First-principles data

| crystal | functional | remark | segregation energy from its most stable site in bulk Nb (negative if bound) [eV] |
|---|---|---|---|
| intergranular diffusion of O along the Σ9 (114)[1-10] symmetric tilt boundary in bcc Nb | GGA-PBEsol | the same calculation in r2SCAN missed its lab check | 0.01 |